First-principles data

DFT (LDA) predicts that the ordered Sn0.2Ge0.4Si0.4 (001) surface (space group #12) (film thickness: 11.0 Å, termination: H) has an ionization potential of 4.61 eV.
Experiment gives Bi2Te3 (R-3m) an ionisation energy of 5.3 eV (photoemission threshold). hybrid DFT (HSE06) predicts that a 2D sheet of rhombohedral Bi2Te3 (2 ML) has an ionization potential of 5.40 eV.
HISS gives the Cu2SiS3 (110) surface (space group #36) (10.9 Å thick) an ionization potential of 6.44 eV.
HSEsol gives the (100) surface of GeSc2Te4 (space group I-4m2) (11.6 Å film) an ionization potential of 5.20 eV.
vdW-DF2 predicts that the SnCs2Cl6 (10-10) surface (space group #164) (18.7 Å thick) has an ionization potential of 6.66 eV.
HISS predicts that the CaLi2Br4 (010) surface (space group #12) (8.5 Å thick) has an ionization potential of 7.98 eV.
mBEEF predicts that the (100) surface of CuSn2GaO4 (space group C2/m) (11.3 Å film) has an ionization potential of 4.84 eV.
DFT (LDA) gives the TlRuF6 (11-20) surface (space group #166) (3.8 Å thick) an ionization potential of 7.45 eV.
DFT (PBEsol) predicts that a Hf_Ti center in a sheet of TiS2I2 (1-in-8 replacement) has an ionization potential of 5.80 eV.
LAK gives the (010) surface of InAl4PAs4 (space group Cm) (8.1 Å film) an ionization potential of 5.70 eV.
hybrid DFT (HSE06) gives a V_Ga^0 center (next to 1 In, 2 Se and 1 Te) in a sheet of GaIn2TeSe2 (36 atoms/cell) (remark: doubtful) an ionization potential of 5.91 eV.
hybrid DFT (HSE06) predicts that the ordered In0.4Ga0.6P0.8As0.2 (100) surface (space group #44) (6.0 Å thick) has an ionization potential of 5.49 eV.